| crystal | space group | system | theory | theoretical Eg [eV] |
|---|---|---|---|---|
| Sc2ZrAlC | P4/mmm | - | HSE06 | 0.00 |
| Sc4Sb3S | Cmmm | on the lattice of Sc4As3S | HSE06 | 0.00 |
| Cs2SrCdCl6 | Fm-3m | - | HSE06 | 5.63 |
| LaNiCuGa | R3m | - | M11-L | 0.00 |